DFT results

At the LDA level, MgTi$_3$O$_6$ (11-20) (space group R-3, no. 148) (5.2 Å film) shows a CBM depth below vacuum of 4.10 eV.

According to HISS, a (001) thin film of AuBiO$_2$ (about 12 Å thick (on the ordered crystal's own axes), with As for the outermost Bi) has a CBM depth below vacuum of 3.89 eV.